Computed values

rev-vdW-DF2 predicts that the reaction Ti(C2H4)CpCl2* → TiCpCl2* + C2H4* on Al-terminated Al3Ti(110) has a dTS(Ti-C), breaking bond of 3.01 Å, an absolute value of the transition-state imaginary frequency, frozen slab of 52 cm-1, a q_ads(TS), net Bader charge of -0.67 e and a ZPE correction to Ea,fwd of 0.08 eV.